Simulation summary

Task: estimate the HISS result for a 2D form of trigonal ScAgP2Se6 [P-31c] (layer count 2).
Answer: ionization potential (IP) 6.70 eV

Task: estimate the HSE06 result for tetragonal BaSrCa2Sb2O(100) surface [I4mm] (9.6 Å thick layer).
Answer: ionization potential (IP) 2.73 eV

Q: What does r2SCAN give for the (11-20) surface of Sc2GeTe [R3m] (4.0 Å film)?
A: The ionization potential (IP) is 4.14 eV.

Q: What does GAM give for tetragonal MgCu2SiSe4(100) surface [I-42m] (14.2 Å thick layer)?
A: The ionization potential (IP) is 5.63 eV.

Task: estimate the LDA result for a 2D form of rhombohedral CaMgP2Se6 [R3] (layer count 3).
Answer: ionization potential (IP) 6.37 eV

Task: estimate the MGGAC result for tetragonal In2Al3Sb5(100) surface [I-4m2] (8.9 Å thick layer).
Answer: ionization potential (IP) 5.38 eV

Q: What does r2SCAN give for monoclinic Cd2ZnS2Te(010) surface [Cm] (8.3 Å thick layer)?
A: The ionization potential (IP) is 5.94 eV.

Task: estimate the PBEsol+D3(BJ) result for monoclinic InGaP2(010) surface [Cm] (8.0 Å thick layer).
Answer: ionization potential (IP) 5.24 eV

Q: What does LDA give for monoclinic Al6PAs5(010) surface [Cm] (12.0 Å thick layer)?
A: The ionization potential (IP) is 5.58 eV.

Task: estimate the HSE06 result for orthorhombic Rb2LiVS4(010) surface [Fddd] (13.0 Å thick layer).
Answer: ionization potential (IP) 5.63 eV

Task: estimate the r²SCAN+D3(BJ)-ATM result for monoclinic Mg2Cd2S3Se(010) surface [Cm] (4.1 Å thick layer).
Answer: ionization potential (IP) 6.54 eV

Q: What does PBEsol give for the (010) surface of BaMo2F8 [Immm] (12.5 Å film) (remark: not the ground state)?
A: The ionization potential (IP) is 4.79 eV.